Calculations on Co4GeSi3 (R3) with TPSS (remark: doubtful: it includes the strain energy of another functional's geometry) yield a ΔHf of -0.56 eV atom⁻¹.
With DFT-LDA, we obtain for hafnium titanium silicide (HfTiSi2) (Pmc21, orthorhombic) ((001)-plane biaxial strain: +3%) a DOS within ~0.4 eV of EF of 0.360 states/eV per atom, a total energy per atom referenced to zero strain of 24.18 meV per atom and a mean in-plane normal stress in the tension-positive convention of 8.151 GPa.